| compound | space group | case | theory | remark | result |
|---|---|---|---|---|---|
| rutile (titania) | - | Pᵢ, with the pure elements as reservoirs | HSE06 | a lower state may be missing; an unsure finite-size correction; not checked against measurements | E_form (E_F at midgap) -5.97 eV; favored charge state for the Fermi level at the gap center 5 e; defect formation energy ΔH_D,q (q = +5, E_F = E_V) -14.49 eV |
| gallium(III) phosphide | - | Zr_Ga, with the pure elements as reservoirs | r²SCAN with HSE06 band edges | not checked against measurements | E_form (E_F at midgap) 0.64 eV; favored charge state for the Fermi level at the gap center 1 e |
| cristobalite-like GeSe2 | I-42d | P on Ge's site, with the pure elements as reservoirs | r²SCAN+rVV10 with HSE06 band edges | not checked against measurements | E_form (E_F at midgap) 1.27 eV; favored charge state for the Fermi level at the gap center 1 e |
| aluminum nitride | - | Cl_N, with the pure elements as reservoirs | HSE06 | not checked against measurements | E_form (E_F at midgap) 3.66 eV; favored charge state for the Fermi level at the gap center 2 e; defect formation energy ΔH_D,q (q = +2, E_F = E_V) -1.94 eV |
| c-indium sesquioxide | - | H_O, with the pure elements as reservoirs | r²SCAN with HSE06 band edges | not checked against measurements | E_form (E_F at midgap) 2.21 eV; favored charge state for the Fermi level at the gap center 1 e |
| indium(III) arsenide | - | Naᵢ, with the pure elements as reservoirs | r²SCAN+rVV10 with HSE06 band edges | a lower state may be missing; not checked against measurements | E_form (E_F at midgap) -0.60 eV; favored charge state for the Fermi level at the gap center 1 e |
| tetragonal zirconium orthosilicate | I4₁/amd | Br_O, with the pure elements as reservoirs | rev-vdW-DF2 with HSE06 band edges | not converged with the cell's size; not checked against measurements | E_form (E_F at midgap) 6.52 eV; favored charge state for the Fermi level at the gap center 1 e |
| macedonite (lead titanium oxide) | - | C_Pb, with the pure elements as reservoirs | r²SCAN with HSE06 band edges | not checked against measurements | E_form (E_F at midgap) 2.78 eV; favored charge state for the Fermi level at the gap center 2 e |
| Si2ON2 | Cmc21 | interstitial Na, with the pure elements as reservoirs | rev-vdW-DF2 with HSE06 band edges | a lower state may be missing; not checked against measurements | E_form (E_F at midgap) -0.47 eV; favored charge state for the Fermi level at the gap center 1 e |
| monoclinic InAl₇N₈ | Cm | C_In, an ordered alloy, with the pure elements as reservoirs | HSE06 | not checked against measurements | E_form (E_F at midgap) 2.55 eV; favored charge state for the Fermi level at the gap center 1 e; defect formation energy ΔH_D,q (q = +1, E_F = E_V) 0.27 eV; defect formation energy ΔH_D,q (q = 0, E_F = E_V) 4.14 eV; defect formation energy ΔH_D,q (q = -1, E_F = E_V) 8.07 eV |
| alpha-arsenic(III) selenide | - | Moᵢ, with the pure elements as reservoirs | rev-vdW-DF2 with HSE06 band edges | a lower state may be missing; not checked against measurements | E_form (E_F at midgap) 1.14 eV; favored charge state for the Fermi level at the gap center 0.00 e |
| magnesium aluminum oxide spinel | Fd3̄m | N_O, with the pure elements as reservoirs | HSE06 | not checked against measurements | E_form (E_F at midgap) 5.37 eV; favored charge state for the Fermi level at the gap center -1 e; defect formation energy ΔH_D,q (q = +4, E_F = E_V) 1.56 eV; defect formation energy ΔH_D,q (q = +3, E_F = E_V) 2.32 eV; defect formation energy ΔH_D,q (q = +2, E_F = E_V) 3.33 eV; defect formation energy ΔH_D,q (q = +1, E_F = E_V) 4.69 eV |
| monoclinic boron carbide | Cm | Crᵢ, with the pure elements as reservoirs | rev-vdW-DF2 with HSE06 band edges | a lower state may be missing; not checked against measurements | E_form (E_F at midgap) 4.33 eV; favored charge state for the Fermi level at the gap center 0.00 e |
| 4H-silicon carbide | P6₃mc | Sb_Si, on the 2b site with 4 C neighbours at a mean 1.89 Å, with the pure elements as reservoirs | HSE06 | not checked against measurements | E_form (E_F at midgap) 3.59 eV; favored charge state for the Fermi level at the gap center 1 e; defect formation energy ΔH_D,q (q = +1, E_F = E_V) 2.02 eV |
| h-boron nitride | P6₃/mmc | Ir_B, with the pure elements as reservoirs | rev-vdW-DF2 with HSE06 band edges | not converged with the cell's size; not checked against measurements | E_form (E_F at midgap) 8.29 eV; favored charge state for the Fermi level at the gap center 0.00 e |
| zinc-blende InP | F-43m | interstitial N, with the pure elements as reservoirs | rev-vdW-DF2 with HSE06 band edges | a lower state may be missing; not checked against measurements | E_form (E_F at midgap) 2.56 eV; favored charge state for the Fermi level at the gap center 0.00 e |
| rutile GeO2 | P42/mnm | Cl on O's site, with the pure elements as reservoirs | HSE06 | not checked against measurements | E_form (E_F at midgap) 4.13 eV; favored charge state for the Fermi level at the gap center 1 e; defect formation energy ΔH_D,q (q = +1, E_F = E_V) 2.23 eV |
| t-zirconium oxide | - | Ce_Zr, with the pure elements as reservoirs | HSE06 | a hybrid suits this metal reservoir poorly; not checked against measurements | E_form (E_F at midgap) -0.03 eV; favored charge state for the Fermi level at the gap center 0.00 e; defect formation energy ΔH_D,q (q = +2, E_F = E_V) -2.63 eV; defect formation energy ΔH_D,q (q = 0, E_F = E_V) -0.03 eV; defect formation energy ΔH_D,q (q = -1, E_F = E_V) 3.66 eV |
| zinc(II) oxide | - | Sn_Zn, with the pure elements as reservoirs | rev-vdW-DF2 with HSE06 band edges | not checked against measurements | E_form (E_F at midgap) -0.29 eV; favored charge state for the Fermi level at the gap center 2 e |
| monoclinic hafnium dioxide | P2₁/c | Ni_Hf, with the pure elements as reservoirs | r²SCAN with HSE06 band edges | not checked against measurements | E_form (E_F at midgap) 8.40 eV; favored charge state for the Fermi level at the gap center -2 e |
| rhombohedral yttrium oxyfluoride | - | Nᵢ, with the pure elements as reservoirs | HSE06 | a lower state may be missing; not checked against measurements | E_form (E_F at midgap) 4.43 eV; favored charge state for the Fermi level at the gap center -1 e; defect formation energy ΔH_D,q (q = +3, E_F = E_V) -1.14 eV; defect formation energy ΔH_D,q (q = +2, E_F = E_V) -0.12 eV; defect formation energy ΔH_D,q (q = +1, E_F = E_V) 1.99 eV; defect formation energy ΔH_D,q (q = -1, E_F = E_V) 7.75 eV |
| rhombohedral PZT 50/50 | R3m | Ge_Ti, with the pure elements as reservoirs | r²SCAN with HSE06 band edges | not checked against measurements | E_form (E_F at midgap) 4.88 eV; favored charge state for the Fermi level at the gap center 0.00 e |
| magnesia | - | Ga_Mg, with the pure elements as reservoirs | r²SCAN with HSE06 band edges | not checked against measurements | E_form (E_F at midgap) 2.46 eV; favored charge state for the Fermi level at the gap center 1 e |
| Zn2SnO4 | P4122 | Sr on Sn's site, with the pure elements as reservoirs | rev-vdW-DF2 with HSE06 band edges | not checked against measurements | E_form (E_F at midgap) 2.29 eV; favored charge state for the Fermi level at the gap center -2 e |